First-principles data

Calculations on tetragonal TaV2Ga in P4/mmm with r²SCAN yield a PDOS(E_F) of tantalum 5d orbitals per eV per atom of Ta of 0.38, a PDOS(E_F) of vanadium 3d orbitals per eV per atom of V of 0.32, a PDOS(E_F) of gallium 4s orbitals per eV per atom of Ga of 0.001 and a PDOS(E_F) of gallium 4p orbitals per eV per atom of Ga of 0.030.
Calculations on EuNi2P4 in Fddd with r²SCAN yield a PDOS(E_F) of europium 5d orbitals per eV per atom of Eu of 0.21, a PDOS(E_F) of europium 4f orbitals per eV per atom of Eu of 0.59, a PDOS(E_F) of nickel 3d orbitals per eV per atom of Ni of 0.47 and a PDOS(E_F) of phosphorus 3p orbitals per eV per atom of P of 0.22.